compound; case; method; remark; electronic reaction energy [eV]; reaction free energy with each gas at 1 bar (200 °C) [eV]; reaction free energy with each gas at 1 bar (300 °C) [eV]; reaction free energy with each gas at 1 bar (400 °C) [eV]
reaction Ni(Me-amd)2(g) + H2(g) → Ni(s) + 4 HCN(g) + 4 CH4(g); Me-amd: N,N'-dimethylacetamidinate; r2SCAN+rVV10//rev-vdW-DF2; this method missed its lab check, putting depositions too far uphill; 2.65; -2.04; -2.93; -3.81
the reaction Ru(dmbd)(CO)3(g) + 5/4 CH3OH(g) → Ru(s) + 5/4 dmbd(g) + 3/2 CO2(g) + 5/4 HCHO(g); dmbd: 2,3-dimethylbutadiene; RPBE//rev-vdW-DF2; this method missed its lab check, putting depositions too far uphill; 0.33; -0.84; -1.05; -1.26
the reaction HfBr4(g) + 2 SiH4(g) → HfSi2(s) + 2 H2(g) + 4 HBr(g); -; rev-vdW-DF2; this method missed its lab check, putting depositions too far uphill; 3.39; 1.64; 1.31; 0.97
reaction Cu(acac)2(g) + SiH(CH3)3(g) → Cu(s) + Si(CH3)3(OC(CH3)(CHC(CH3)(O)))(g) + Hacac(g); Hacac: acetylacetone (enol), acac: acetylacetonate; r2SCAN+rVV10//rev-vdW-DF2; this method missed its lab check, putting depositions too far uphill; -1.35; -1.39; -1.41; -1.43
reaction 3 TiSi(s) + SiH3CH3(g) → 2 TiSi2(s) + TiC(s) + 3 H2(g); -; r2SCAN+rVV10//rev-vdW-DF2; not checked against measurements; 0.28; -1.02; -1.22; -1.43
the reaction 2 Cu(s) + Cu(P(CH3)3)(acac)(g) → Cu3P(s) + 3 C(s) + CO2(g) + 4 CH4(g); acac: acetylacetonate; optB88-vdW//rev-vdW-DF2; this method missed its lab check, putting depositions too far uphill; -2.23; -4.86; -5.36; -5.83
reaction 2 HfSi(s) + SiH2I2(g) → 3/2 HfSi2(s) + 1/2 HfI4(g) + H2(g); -; r2SCAN+rVV10//rev-vdW-DF2; this method missed its lab check, putting depositions too far uphill; -0.55; -0.79; -0.83; -0.88
the reaction 2 Ni(iPr-dad)2(g) + SiHCl3(g) + 13 H2(g) → Ni2Si(s) + 16 C2H4(g) + 3 HCl(g) + 8 NH3(g); iPr-dad: 1,4-diisopropyl-1,4-diazabutadiene; RPBE//rev-vdW-DF2; this method missed its lab check, putting depositions too far uphill; 0.40; -9.33; -11.52; -13.64
the reaction 1/3 Pt(s) + CH3CH2I(g) → 1/3 PtI3(s) + 3/4 C(s) + 5/4 CH4(g); -; r2SCAN+rVV10//rev-vdW-DF2; not checked against measurements; -1.12; -1.13; -1.12; -1.12
reaction Ir(hfac)(CO)2(g) + 15/2 N2O(g) → Ir(s) + 5/2 CF2O(g) + 9/2 CO2(g) + 15/2 N2(g) + HF(g); hfac: hexafluoroacetylacetonate; r2SCAN+rVV10//rev-vdW-DF2; this method missed its lab check, putting depositions too far uphill; -19.29; -24.79; -25.84; -26.90
reaction Co(iPr-dad)2(g) + 2/3 Si3H8(g) → CoSi2(s) + 4 CH3CCH(g) + 4 HCN(g) + 26/3 H2(g); iPr-dad: 1,4-diisopropyl-1,4-diazabutadiene; RPBE//rev-vdW-DF2; this method missed its lab check, putting depositions too far uphill; 11.66; -0.82; -2.98; -5.16
reaction Ru(Me-amd)2(CO)2(g) + 6 AlH3(N(CH3)3)(g) → RuAl6(s) + 6 N(CH3)3(g) + 4 HCN(g) + 2 CO(g) + 8 H2(g) + 4 CH4(g); Me-amd: N,N'-dimethylacetamidinate; r2SCAN+rVV10//rev-vdW-DF2; this method missed its lab check, putting depositions too far uphill; 3.38; -8.26; -10.48; -12.70
reaction 3 Cu(P(CH3)3)Cp(g) + 4 Al(CH3)3(g) → Cu3Al(s) + 3 AlCp(g) + 3 P(CH3)3(g) + 12 CH3(g); -; RPBE//rev-vdW-DF2; this method missed its lab check, putting depositions too far uphill; 20.36; 12.32; 10.91; 9.52
reaction Ti(CH3)2Cp2(g) + 2 SiH3CH3(g) → TiSi2(s) + 2 CpH(g) + 4 CH4(g); -; r2SCAN+rVV10//rev-vdW-DF2; this method missed its lab check, putting depositions too far uphill; -1.77; -3.28; -3.65; -4.00
reaction MoH2Cp2(g) + 16 N2H4(g) → Mo(s) + 10 HCN(g) + 22 NH3(g); -; rev-vdW-DF2; this method missed its lab check, putting depositions too far uphill; -10.03; -22.72; -25.06; -27.41
the reaction WO2Cl2(g) + H2O(g) → W(s) + 3/2 O2(g) + 2 HCl(g); -; r2SCAN+rVV10//rev-vdW-DF2; this method missed its lab check, putting depositions too far uphill; 8.01; 6.92; 6.73; 6.55